Calculated properties

Q: What does LDA give for TiPtO4 (Imm2) (remark: doubtful: it includes the strain energy of another functional's geometry)?
A: The formation energy is -2.11 eV per atom.

Task: estimate the PBEsol result for EuPdGe$_{3}$ (No. 107).
Answer: formation energy -0.66 eV per atom

Q: What does AM05 give for Fe$_{2}$S$_{3}$N (No. 12) (C2/m-ordered, unlike-pair fraction 50%) (remark: doubtful: it includes the strain energy of another functional's geometry)?
A: The formation energy is -0.26 eV per atom.

Q: What does r2SCAN give for magnesium hexafluorogermanate (No. 163)?
A: The formation energy is -3.14 eV per atom.

Task: estimate the PBEsol result for MoInOF$_{2}$ (No. 123).
Answer: formation energy -1.51 eV per atom

Task: estimate the PBEsol result for CoCu (No. 221).
Answer: formation energy 0.27 eV per atom

Task: estimate the rev-vdW-DF2 result for CIN (No. 59).
Answer: formation energy 0.40 eV per atom
As measured, CIN (R3m) has a formation enthalpy of 39.71 kcal/mol (298 K).

Task: estimate the HSE06 result for MnFe$_{5}$Co$_{6}$ (No. 65) (remark: doubtful: it includes the strain energy of another functional's geometry).
Answer: formation energy 0.10 eV per atom